Computed values

Calculations on a (001) slab of Cs2AgAsTe4 [Fddd] with r2SCAN+rVV10 yield an ionization energy of 4.20 eV.
Calculations on CsMg2RhSb3O11(OH) [P-1] with DFT (r2SCAN) yield a bulk modulus of 106 GPa.
Calculations on AlIrTe4 [P2/m] with r2SCAN+D4 yield a net moment of 0.00 μB/atom.
With HSE06 without spin-orbit coupling, at 300 K, we obtain for ZnAl2As2Te [Cmc21] (carriers: holes) a density-of-states mass of the holes in HSE06 without spin-orbit coupling of 0.75 mₑ.
Calculations on Ba2HfSe4 [Cmce] with r2SCAN+rVV10 yield a density of 5.93 g/cm³, an energy above competing phases of 38 meV/atom and a cohesive energy of 5.18 eV/atom.
With r2SCAN+rVV10, we obtain for KNaMgSnSe4 [I-4] an energy of formation of -1.11 eV/atom.
With r2SCAN+rVV10, we obtain for Cs2GeSb2 [Ibam] a density of 4.46 g/cm³, an energy above competing phases of 36 meV/atom and a cohesive energy of 2.70 eV/atom.
Calculations on 2H-tungsten disulfide with an optimally tuned hybrid (PBE-based, with a spin-orbit correction) yield a calculated excess of the least direct gap over the band gap, by the optimally tuned hybrid of 0.67 eV.
With DFT (r2SCAN), we obtain for a (110) slab of PdSe (palladium(II) selenide) [P42/mmc] (remark: on (110), next to Pd) an energy of CH4's fragments side by side in r2SCAN of 1.29 eV.
Calculations on CsTa68S8 [P4/mmm] with DFT-PBEsol yield a density of 14.45 g/cm³, an energy above competing phases of 23 meV/atom and a states at Fermi level of 0.99 per eV per atom.
With r2SCAN, against HSE06's band edges, we obtain for S-site P in LiAl2AsS2 [Cmc21] a defect's acceptor level, above the valence-band top of 0.93 eV, a defect's deepest level, from the nearer band edge of 0.93 eV, a peak energy of the acceptor's emission of 1.41 eV and a defect's classical barrier to capture of 1.11 eV.
With DFT (r2SCAN), we obtain for NbAsO4 [P21/c] a density of 4.70 g/cm³, an energy above competing phases of 30 meV/atom and a cohesive energy of 5.63 eV/atom.